crystal & space group & method & remark & Ca$_{3}$Ag$_{3}$PSb$_{2}$–Ca$_{3}$Au$_{3}$PSb$_{2}$ mixing energy (P-62m endmembers as reference) [meV/atom] \\
\hline
Ca$_{3}$Ag$_{2}$AuPSb$_{2}$ & Amm2 & B1WC & doubtful: it includes the strain energy of another functional's geometry & -2.157 \\